Simulation summary

AlGa3P2Sb2 in Amm2
functional: DFT-r2SCAN
cell volume per atom: 24 Å³/atom

SnHf5N8 in R-3m
functional: MACE-MPA-0 (machine-learned potential)
Hill shear modulus: 72.27 GPa
aggregate Young's modulus Y (VRH): 190.7 GPa
elastic tensor component C11: 295.9 GPa
elastic tensor component C12: 135.9 GPa
elastic tensor component C13: 113.4 GPa
elastic tensor component C33: 268.1 GPa

KLaRu2O6 in Amm2, +3% biaxial strain in the (001) plane
functional: rev-vdW-DF2
E(ε) − E(0): 22.99 meV atom⁻¹
average in-plane normal stress (+ tensile, − compressive): 9.543 GPa

ruthenium platinum nickel germanide (RuPtNi2Ge4) in Pm
functional: DFT-PBEsol
cell volume per atom: 14 Å³/atom